An In atom (with a share of the trapped electrons; neighbours O at 2.14, 2.20, 2.20 and 2.47 Å; nearest metal Ga at 2.60 Å; 1.71 Å from the defect) at an O vacancy (charge 0; the missing O was bonded to 1 In and 2 Ga; nearest metals Ga at 1.5 Å, In at 1.7 Å, Ga at 2.5 Å, Zn at 3.3 Å and In at 3.4 Å) in InGaZnO<sub>4</sub> (amorphous, low density, 5.53 g/cm³) was studied in LAK on r²SCAN geometries (remark: such values missed their lab check, which had only other elements; a learned potential made the glass), where its ¹¹⁵In quadrupole coupling C_Q (eQV_zz/h) equals 370 MHz and its η (EFG) equals 0.35.

Within LAK on r²SCAN geometries, an In atom (bonded to 6 O at 2.12 to 2.44 Å) in amorphous In2O3 (defect-free, quenched sample 3) (remark: such values missed their lab check, which had only other elements; a learned potential made the glass) is found to have a ¹¹⁵In quadrupole coupling C_Q (eQV_zz/h) of 196 MHz.

An In atom (with a share of the trapped electrons; neighbours O at 2.16, 2.23, 2.24, 2.31 and 2.34 Å; nearest metal In at 2.96 Å; 2.6 Å from the defect) at interstitial H (charge -1; as a hydroxyl; nearest metals Zn at 2.4 Å, Zn at 2.4 Å, In at 2.6 Å, In at 2.7 Å and In at 2.9 Å) in amorphous In-Ga-Zn oxide (In:Ga:Zn = 3:1:2) was studied in HSE06 on r²SCAN geometries (remark: such values missed their lab check, which had only other elements; a learned potential made the glass; the structure isn't a minimum in HSE06; it may ionize in a larger cell; metals trap two of the electrons, and in HSE06 such forms are almost never as stable as charge +1; includes a lasting rearrangement of the glass), where its ¹¹⁵In quadrupole coupling C_Q (eQV_zz/h) equals -98 MHz and its η (EFG) equals 0.88.

An In atom (bonded to 5 O at 2.06 to 2.19 Å) in amorphous In-Ga-Zn oxide (In:Ga:Zn = 4:2:3) (defect-free, quenched sample 6) was studied in DFT (r2SCAN) (remark: such values missed their lab check, which had only other elements; a learned potential made the glass), where its ¹¹⁵In quadrupole coupling C_Q (eQV_zz/h) equals 168 MHz and its η (EFG) equals 0.73.

An In atom (bonded to 6 O; 2.65 Å from the defect) at interstitial H (charge -1; as a hydroxyl; nearest metals In at 2.4 Å, In at 2.7 Å, In at 2.7 Å, In at 2.8 Å and In at 3.0 Å) in amorphous In-Ga oxide (In:Ga = 1:2) was studied in DFT (r2SCAN) (remark: such values missed their lab check, which had only other elements; a learned potential made the glass; it may ionize in a larger cell; metals trap two of the electrons, and in HSE06 such forms are almost never as stable as charge +1; includes a lasting rearrangement of the glass), where its ¹¹⁵In quadrupole coupling C_Q (eQV_zz/h) equals -188 MHz and its η (EFG) equals 0.28.

An In atom (bonded to 5 O; 3.06 Å from the defect) at interstitial H (charge +1; as a hydroxyl; nearest metals In at 2.6 Å, Zn at 2.6 Å, In at 2.7 Å, In at 3.1 Å and In at 3.2 Å) in amorphous indium-zinc oxide (2:1 In:Zn) was studied in LAK on r²SCAN geometries (remark: such values missed their lab check, which had only other elements; a learned potential made the glass; includes a lasting rearrangement of the glass), where its ¹¹⁵In quadrupole coupling C_Q (eQV_zz/h) equals 260 MHz.

Within LAK on r²SCAN geometries, an In atom (bonded to 5 O; 3.58 Å from the defect) at an O vacancy (charge 0; the missing O was bonded to 3 Ga; nearest metals Ga at 1.5 Å, Ga at 1.7 Å, Ga at 2.5 Å, In at 3.0 Å and Ga at 3.3 Å) in amorphous indium-gallium oxide (1:1 In:Ga) (remark: such values missed their lab check, which had only other elements; a learned potential made the glass) is found to have a ¹¹⁵In quadrupole coupling C_Q (eQV_zz/h) of 70 MHz.

Within LAK on r²SCAN geometries, an In atom (bonded to 5 O; 3.03 Å from the defect) at interstitial H (charge -1; as a hydroxyl; nearest metals Zn at 2.4 Å, Ga at 2.5 Å, In at 2.5 Å, In at 3.0 Å and Ga at 3.2 Å) in amorphous In-Ga-Zn oxide (In:Ga:Zn = 2:2:1) (remark: such values missed their lab check, which had only other elements; a learned potential made the glass; it may ionize in a larger cell; metals trap two of the electrons, and in HSE06 such forms are almost never as stable as charge +1; the sign means little, as η is near 1) is found to have a ¹¹⁵In quadrupole coupling C_Q (eQV_zz/h) of 116 MHz.

An In atom (bonded to 5 O; to 6 O without the defect; 2.82 Å from the defect) at interstitial H (charge -1; as a hydroxyl; nearest metals In at 2.6 Å, In at 2.6 Å, Zn at 2.7 Å, In at 2.8 Å and In at 2.8 Å) in amorphous indium gallium zinc oxide with an atomic ratio of In:Ga:Zn = 4:1:1 was studied in DFT (r2SCAN) (remark: such values missed their lab check, which had only other elements; a learned potential made the glass; metals trap two of the electrons, and in HSE06 such forms are almost never as stable as charge +1), where its ¹¹⁵In quadrupole coupling C_Q (eQV_zz/h) equals -304 MHz and its η (EFG) equals 0.79.

An In atom (neighbours O at 2.04, 2.09, 2.13, 2.19 and 2.37 Å; nearest metal In at 3.24 Å; 2.88 Å from the defect) at interstitial H (charge +1; as a hydroxyl; nearest metals In at 2.5 Å, In at 2.7 Å, In at 2.7 Å, In at 2.9 Å and In at 3.2 Å) in amorphous indium-gallium oxide (3:1 In:Ga) was studied in HSE06 on r²SCAN geometries (remark: such values missed their lab check, which had only other elements; a learned potential made the glass), where its ¹¹⁵In quadrupole coupling C_Q (eQV_zz/h) equals -109 MHz and its η (EFG) equals 0.66.

Within r²SCAN with semicore states, an In atom (bonded to 6 O at 2.12 to 2.35 Å) in amorphous indium gallium zinc oxide with an atomic ratio of In:Ga:Zn = 2:1:2 (melt-quench model no. 2, without defects) (remark: such values missed their lab check, which had only other elements; a learned potential made the glass) is found to have a ¹¹⁵In quadrupole coupling C_Q (eQV_zz/h) of 186 MHz.

Within r²SCAN with semicore states, an In atom (bonded to 6 O at 2.08 to 2.51 Å) in amorphous indium-gallium oxide (2:1 In:Ga) (melt-quench model no. 1, without defects) (remark: such values missed their lab check, which had only other elements; a learned potential made the glass; the sign means little, as η is near 1) is found to have a ¹¹⁵In quadrupole coupling C_Q (eQV_zz/h) of -217 MHz.

Within HSE06 on r²SCAN geometries, an In atom (bonded to 6 O; 3.51 Å from the defect) at an O vacancy (charge 0; the missing O was bonded to 2 Ga and 1 Zn; nearest metals Ga at 1.4 Å, Ga at 1.4 Å, Zn at 2.1 Å, In at 3.1 Å and Zn at 3.2 Å) in amorphous indium gallium zinc oxide with an atomic ratio of In:Ga:Zn = 1:1:2 (remark: such values missed their lab check, which had only other elements; a learned potential made the glass) is found to have a ¹¹⁵In quadrupole coupling C_Q (eQV_zz/h) of 200 MHz.

An In atom (bonded to 5 O; 2.69 Å from the defect) at interstitial H (charge -1; as H on metal; nearest metals In at 1.9 Å, In at 2.0 Å, In at 2.7 Å, Zn at 2.9 Å and In at 3.2 Å) in amorphous indium gallium zinc oxide with an atomic ratio of In:Ga:Zn = 3:1:1 was studied in HSE06 on r²SCAN geometries (remark: such values missed their lab check, which had only other elements; a learned potential made the glass; usually not the lowest form at this charge; includes a lasting rearrangement of the glass), where its ¹¹⁵In quadrupole coupling C_Q (eQV_zz/h) equals 228 MHz.

An In atom (neighbours O at 2.09, 2.13, 2.15, 2.23 and 2.27 Å; H at 1.98 Å; nearest metal In at 3.12 Å; 1.98 Å from the defect) at interstitial H (charge -1; as H on metal; nearest metals In at 2.0 Å, In at 2.0 Å, In at 2.5 Å, In at 3.0 Å and Zn at 3.1 Å) in amorphous indium gallium zinc oxide with an atomic ratio of In:Ga:Zn = 10:1:1 was studied in DFT (r2SCAN) (remark: such values missed their lab check, which had only other elements; a learned potential made the glass; usually not the lowest form at this charge), where its ¹¹⁵In quadrupole coupling C_Q (eQV_zz/h) equals 193 MHz and its η (EFG) equals 0.36.

An In atom (with a share of the trapped electrons; neighbours O at 2.12, 2.15 and 2.23 Å; nearest metal Ga at 2.67 Å; 1.44 Å from the defect) at an O vacancy (charge 0; the missing O was bonded to 2 In, 1 Ga and 1 Zn; nearest metals In at 1.4 Å, Ga at 1.6 Å, In at 2.5 Å, Zn at 2.6 Å and Ga at 3.7 Å) in amorphous indium gallium zinc oxide with an atomic ratio of In:Ga:Zn = 1:3:2 was studied in LAK on r²SCAN geometries (remark: such values missed their lab check, which had only other elements; a learned potential made the glass; the sign means little, as η is near 1), where its ¹¹⁵In quadrupole coupling C_Q (eQV_zz/h) equals -322 MHz and its η (EFG) equals 0.97.

An In atom (with a share of the trapped electrons; neighbours O at 2.08, 2.23, 2.24 and 2.28 Å; nearest metal In at 2.78 Å; 2.01 Å from the defect) at an O vacancy holding one H (charge -1; as H on metal; the missing O was bonded to 3 In and 1 Zn; nearest metals In at 2.0 Å, In at 2.1 Å, Zn at 2.3 Å, In at 2.5 Å and Zn at 3.3 Å) in amorphous In-Ga-Zn oxide (In:Ga:Zn = 2:1:1) was studied in HSE06 on r²SCAN geometries (remark: such values missed their lab check, which had only other elements; a learned potential made the glass; it may ionize in a larger cell; metals trap two of the electrons, and in HSE06 such forms are almost never as stable as charge +1; includes a lasting rearrangement of the glass), where its ¹¹⁵In quadrupole coupling C_Q (eQV_zz/h) equals 236 MHz and its η (EFG) equals 0.74.

Within HSE06 on r²SCAN geometries, an In atom (bonded to 5 O; to 4 O without the defect; 3.36 Å from the defect) at interstitial H (charge -1; as H on metal; nearest metals In at 1.8 Å, In at 2.6 Å, In at 3.2 Å, In at 3.4 Å and Ga at 3.4 Å) in amorphous indium gallium zinc oxide with an atomic ratio of In:Ga:Zn = 1:2:1 (remark: such values missed their lab check, which had only other elements; a learned potential made the glass; usually not the lowest form at this charge) is found to have a ¹¹⁵In quadrupole coupling C_Q (eQV_zz/h) of -348 MHz.

An In atom (bonded to 5 O; 3.91 Å from the defect) at an O vacancy holding two H (charge 0; as two H on metals; the missing O was bonded to 4 In; nearest metals In at 2.1 Å, In at 2.2 Å, In at 2.2 Å, In at 2.3 Å and Zn at 3.5 Å) in amorphous indium-zinc oxide (1:1 In:Zn) was studied in HSE06 on r²SCAN geometries (remark: such values missed their lab check, which had only other elements; a learned potential made the glass), where its ¹¹⁵In quadrupole coupling C_Q (eQV_zz/h) equals 218 MHz.

Within LAK on r²SCAN geometries, an In atom (bonded to 6 O; 3.86 Å from the defect) at interstitial H (charge -1; as H on metal; nearest metals Zn at 1.5 Å, In at 2.2 Å, Zn at 2.5 Å, In at 2.6 Å and Zn at 2.8 Å) in amorphous indium-zinc oxide (1:2 In:Zn) (remark: such values missed their lab check, which had only other elements; a learned potential made the glass; usually not the lowest form at this charge; includes a lasting rearrangement of the glass) is found to have a ¹¹⁵In quadrupole coupling C_Q (eQV_zz/h) of 138 MHz.

An In atom (neighbours O at 2.14, 2.16, 2.17 and 2.27 Å; H at 1.79 Å; nearest metal Ga at 2.98 Å; 1.79 Å from the defect) at an O vacancy holding two H (charge +2; as one H on metal and a hydroxyl; the missing O was bonded to 2 In and 1 Zn; nearest metals In at 1.9 Å, Zn at 2.3 Å, In at 2.6 Å, Ga at 2.9 Å and Ga at 3.3 Å) in amorphous In-Ga-Zn oxide (In:Ga:Zn = 3:2:1) was studied in HSE06 on r²SCAN geometries (remark: such values missed their lab check, which had only other elements; a learned potential made the glass), where its ¹¹⁵In quadrupole coupling C_Q (eQV_zz/h) equals -233 MHz and its η (EFG) equals 0.78.

An In atom (bonded to 5 O and 1 H; to 6 O without the defect; 1.98 Å from the defect) at an O vacancy holding one H (charge +1; as H on metal; the missing O was bonded to 1 In and 3 Ga; nearest metals Ga at 2.0 Å, In at 2.3 Å, Ga at 2.4 Å, Ga at 2.9 Å and In at 3.6 Å) in amorphous indium-gallium oxide (1:5 In:Ga) was studied in HSE06 on r²SCAN geometries (remark: such values missed their lab check, which had only other elements; a learned potential made the glass), where its ¹¹⁵In quadrupole coupling C_Q (eQV_zz/h) equals 144 MHz.